First-principles data

| compound | space group | case | functional | remark | result |
|---|---|---|---|---|---|
| cubic Zr6AuSn intermetallic | Pm-3 | substitutional indium impurity at the tin site, substituted fraction x = 1/4 | PET-OMat-S (machine-learned potential) | - | substitution energy E_sub 0.59 eV |
| trigonal W4VCN4 | P3m1 | neutral antisite tungsten on the vanadium sublattice, calculated in a cell of 40 atoms | DFT (r2SCAN) | - | mean outward displacement of first-shell atoms from the defect site 0.016 angstrom |
| CoNi2InSb | P-6m2 | - | PBEsol+DMFT | - | highest long-lived on-site d-electron moment in the paramagnetic (PM) phase 0.224 μ_B; largest unscreened (instantaneous) d-shell local moment 1.347 μ_B |
| cubic Ni3AuC (nickel gold carbide) | Pm-3m | substitutional boron impurity at the carbon site, substituted fraction x = 1/7 | DFT-PBEsol | - | density of states N(E) averaged over approximately EF ± 0.4 eV 0.856 states/eV per atom; net spin magnetic moment per cell 0.000 μ_B; largest local magnetic moment (spin contribution) 0.000 μ_B |
| TaPdNiTe3 | - | neutral Te vacancy (next to 3 Pd and 1 Ta) in a sheet, 36-atom cell, from the pure elements | hybrid DFT (HSE06) | doubtful: it includes the strain energy of another functional's geometry | formation enthalpy 1.85 eV |
| (010)-oriented monoclinic B4NP2As surface | Cm | 6.1 Å thick layer | hybrid DFT (HSE06) | - | calculated band gap Eg 1.95 eV |
| monoclinic TaNbVO6 (tantalum niobium vanadium oxide) | Cm | - | DFT-PBEsol | - | largest local magnetic moment (spin contribution) 1.955 μ_B; alloy formation enthalpy from the C2/m parent compounds Ta2VO6 and Nb2VO6 -1.985 meV per atom |
| monoclinic Sr2ZnO3 (strontium zinc oxide) | C2/c | substitutional gallium impurity at the zinc site, substituted fraction x = 1/4 | DFT (r2SCAN) | - | calculated largest energy gap near the Fermi level 2.381 eV; calculated occupied-unoccupied gap 0.000 eV |
| orthorhombic Pd5AuCu4 intermetallic | Amm2 | - | DFT (r2SCAN) | doubtful: the cell and its end members may not have kept one structure | alloy formation enthalpy from the I4/mmm parent compounds Au3Cu2 and Pd3Cu2 -31.41 meV per atom |
| tetragonal InAgGeS4 | I-4 | - | HISS | - | calculated largest energy gap near the Fermi level 3.244 eV; calculated occupied-unoccupied gap 3.244 eV |
| monoclinic In5NAsPSb2 | Pm | - | DFT-PBEsol | - | crystallographic density Dx 5.711 g/cm3; mean nearest-neighbor separation 2.519 angstrom; a-axis length 7.319 angstrom; length of lattice vector b 4.230 angstrom; c-axis length 17.77 angstrom; lattice angle β of the conventional cell 97.84 deg |
| trigonal TlHgInBr6 (thallium mercury indium bromide) | P312 | - | hybrid DFT (HSE06) | - | calculated band gap Eg 2.92 eV |
| triclinic NiCu7Zn4 intermetallic | P-1 | neutral zinc vacancy (site 2 of 2), 24-atom cell, chemical potentials of the pure elements | BEEF-vdW | doubtful: it includes the strain energy of another functional's geometry | formation enthalpy 0.77 eV |
| tetragonal V3W3N4 (vanadium tungsten nitride) | P4mm | (110)-oriented surface, 4.1 Å thick layer | MS-B86bl | doubtful: it includes the strain energy of another functional's geometry | surface energy 1.43 J/m2 |
| rhombohedral PtCu3 intermetallic | R-3m | - | DFT-PBEsol | - | density of states N(E) averaged over approximately EF ± 0.2 eV 0.356 states/eV per atom |
| Fe3Ga2 | R-3m | (10-11) surface, 16.7 Å film | DFT-PBEsol | - | electron work function 4.44 eV |